{"compound": "CH₃CH₂OH(ads) → CH₃CH₂O(ads) + H(ads) on Ru(0001) at a C₂H₅ precoverage of 4.9 nm⁻²", "system": "simulation cell of 1.02 nm² in the surface plane", "method": "rev-vdW-DF2", "remark": "the layer has a lower arrangement that the search missed; the layer rearranges into a lower form than its reference; the search may have missed a lower arrangement of the layer", "O–H distance in the transition state, breaking bond [Å]": 1.41, "imaginary frequency of the transition state (magnitude, rigid slab) [cm-1]": 975, "Q_ads^TS (Bader, net) [e]": -0.39, "ZPE correction to the forward barrier [eV]": -0.21}